Simulation summary

Ag₂CuSn (space group Fm3̄m), on the lattice of LiAg2Sn by rVV10 → D(E) averaged from about 0.2 eV below to about 0.2 eV above EF 0.245 states/eV per atom, average band velocity magnitude at EF 10.83 10⁵ m/s
GeSi₅Sn₂ (space group P3m1), +0.5% uniaxial strain along [11-20] by r2SCAN → D(E) averaged from about 0.2 eV below to about 0.2 eV above EF 0.038 states/eV per atom, total energy per atom referenced to zero strain 0.211 meV per atom, uniaxial stress σ (positive in tension) 0.616 GPa
CdCs₂H₆Pb (space group Fm3̄m) by MS2 → D(E) averaged from about 0.2 eV below to about 0.2 eV above EF 0.072 states/eV per atom
rock salt zirconium nitride by PBE → D(E) averaged from about 0.2 eV below to about 0.2 eV above EF 0.334 states/eV per atom, average band velocity magnitude at EF 10.22 10⁵ m/s
HfNbO4 (space group R-3m), +3.6% uniaxial strain along [0001] by PBE → D(E) averaged from about 0.2 eV below to about 0.2 eV above EF 0.886 states/eV per atom, total energy per atom referenced to zero strain 5.526 meV per atom, uniaxial stress σ (positive in tension) 5.508 GPa
HfSTe, 2D sheet, +0.5% biaxial strain in its plane by PBEsol (remark: doubtful) → D(E) averaged from about 0.2 eV below to about 0.2 eV above EF 0.177 states/eV per atom
CuNiRu₂ (space group Cm), on the lattice of Co2NiCu by PBE → D(E) averaged from about 0.2 eV below to about 0.2 eV above EF 0.888 states/eV per atom, average band velocity magnitude at EF 3.106 10⁵ m/s
NbSi₄Ti₃ (space group Pmmm) by PBEsol → D(E) averaged from about 0.2 eV below to about 0.2 eV above EF 0.552 states/eV per atom
Bi₂OSi₂ (space group I4/mmm), at 2 GPa by MS2 → D(E) averaged from about 0.2 eV below to about 0.2 eV above EF 0.357 states/eV per atom
SnSTe, sheet by PBE → D(E) averaged from about 0.2 eV below to about 0.2 eV above EF 0.662 states/eV per atom
AgNi₂Sn (space group Fm3̄m) by PBE → D(E) averaged from about 0.2 eV below to about 0.2 eV above EF 0.542 states/eV per atom, average band velocity magnitude at EF 6.402 10⁵ m/s
NiAl (nickel monoaluminide) (space group R3̄m), -0.8% uniaxial strain along [1-100] by PBEsol → D(E) averaged from about 0.2 eV below to about 0.2 eV above EF 0.394 states/eV per atom, average band velocity magnitude at EF 6.399 10⁵ m/s, total energy per atom referenced to zero strain 0.340 meV per atom, uniaxial stress σ (positive in tension) -1.109 GPa
AsBrSn₂ (space group Amm2), at 1.5 GPa by rVV10 (remark: doubtful) → D(E) averaged from about 0.2 eV below to about 0.2 eV above EF 0.142 states/eV per atom
Cd₅SeTe₄ (space group I4/mmm) by PBEsol → D(E) averaged from about 0.2 eV below to about 0.2 eV above EF 0.431 states/eV per atom
TiZr2NbSi4 (space group Pmmm), +2.4% biaxial strain in the (001) plane, other dimensions held by PBE → D(E) averaged from about 0.2 eV below to about 0.2 eV above EF 0.534 states/eV per atom
cubic Laves phase lanthanum dialuminide by revPBE → D(E) averaged from about 0.2 eV below to about 0.2 eV above EF 0.621 states/eV per atom
Hf₃MoN₄ (space group Imm2) by LDA → D(E) averaged from about 0.2 eV below to about 0.2 eV above EF 0.336 states/eV per atom
CrB-type vanadium monoboride (space group Cmcm), +1.5% biaxial strain in the (001) plane by PBEsol → D(E) averaged from about 0.2 eV below to about 0.2 eV above EF 0.323 states/eV per atom, average band velocity magnitude at EF 3.775 10⁵ m/s
face-centered cubic palladium, at 3 GPa by r2SCAN → D(E) averaged from about 0.2 eV below to about 0.2 eV above EF 2.038 states/eV per atom, average band velocity magnitude at EF 2.976 10⁵ m/s, m.p. 1714 K; vs observed: Pd (Fm-3m) at ambient pressure: melting point = 1552 °C (freezing point)
CdSSeSn (space group P4/mmm), on the lattice of PbSnSSe by PBE → D(E) averaged from about 0.2 eV below to about 0.2 eV above EF 0.179 states/eV per atom, average band velocity magnitude at EF 6.728 10⁵ m/s
BiO₃Ru (space group R3m), on the lattice of BiAlO3 by r2SCAN+rVV10 → D(E) averaged from about 0.2 eV below to about 0.2 eV above EF 0.381 states/eV per atom, spin polarisation in the vicinity of the Fermi level -81.98 %
Co₅NiRu (space group Cm), +1.2% uniaxial strain along [010] by PBE → D(E) averaged from about 0.2 eV below to about 0.2 eV above EF 1.425 states/eV per atom, spin polarisation in the vicinity of the Fermi level -41.03 %, highest spin moment of any atom 1.806 μ_B, total energy per atom referenced to zero strain 1.283 meV per atom, uniaxial stress σ (positive in tension) 2.921 GPa
O₆RuSr₂Ti (space group I4/m), -1.5% uniaxial strain along [001] by PBEsol → D(E) averaged from about 0.2 eV below to about 0.2 eV above EF 0.306 states/eV per atom, spin polarisation in the vicinity of the Fermi level -38.93 %, highest spin moment of any atom 1.275 μ_B, total energy per atom referenced to zero strain 2.506 meV per atom, uniaxial stress σ (positive in tension) -4.254 GPa
L12 AuCu3 (space group Pm-3m) by LAK → D(E) averaged from about 0.2 eV below to about 0.2 eV above EF 0.306 states/eV per atom